Computed values

La3ZnO4 (P-43m) by MACE-MPA-0 (machine-learned potential) → formation energy -2.6 eV/atom
As2SSeBrCl (Pm) by r2SCAN+D3(BJ)-ATM → formation energy -0.4 eV/atom
NiCuAl2 (P4/mmm) by DFT-LDA → formation energy -0.5 eV/atom
ordered Ta0.6Nb0.4C (C2/m) by revTPSS (remark: doubtful: it includes the strain energy of another functional's geometry) → formation energy -0.7 eV/atom